{"formula": "hexagonal KZnP", "sg": "P6₃/mmc", "xc": "r2SCAN+rVV10", "formation energy [eV/atom]": -0.58}
{"formula": "tetragonal cobalt monoselenide", "sg": "P4/nmm", "xc": "DFT-PBE", "formation energy [eV/atom]": -0.26, "experimental value": "CoSe (P63/mmc): formation enthalpy -14.6 kcal/mol (298 K)"}
{"formula": "rhombohedral palladium monotelluride", "sg": "R-3m", "xc": "r2SCAN+rVV10", "formation energy [eV/atom]": -0.30, "experimental value": "PdTe (P63/mmc): formation enthalpy -9 kcal/mol (298 K)"}
{"formula": "tetragonal BaMg₂Ag₄Ge₂", "sg": "P4/mmm", "xc": "DFT-PBEsol", "formation energy [eV/atom]": -0.32}
{"formula": "tetragonal NaYCu₂O₄", "sg": "P4/mmm", "xc": "DFT-r2SCAN", "formation energy [eV/atom]": -1.89}
{"formula": "monoclinic Be(N₃)Br", "sg": "P2₁/c", "xc": "r2SCAN+rVV10", "formation energy [eV/atom]": -0.28}
{"formula": "tetragonal LiAuAl₂Te₄", "sg": "I-4", "xc": "DFT-r2SCAN", "formation energy [eV/atom]": -0.60}
{"formula": "trigonal CaAl₂Ge₂", "sg": "P-3m1", "xc": "DFT-r2SCAN", "formation energy [eV/atom]": -0.48}
{"formula": "monoclinic Rb₃Lu₂(AsO₄)₃", "sg": "C2", "xc": "DFT-r2SCAN", "formation energy [eV/atom]": -2.29}
{"formula": "tetragonal Sr₄PbO₅", "sg": "I4/m", "xc": "DFT-r2SCAN", "formation energy [eV/atom]": -2.61}
{"formula": "delafossite SmCuO₂", "xc": "r2SCAN+rVV10", "formation energy [eV/atom]": -2.52}
{"formula": "hexagonal LuRh₆SiAs₃", "sg": "P-6m2", "xc": "DFT-r2SCAN", "formation energy [eV/atom]": -0.84}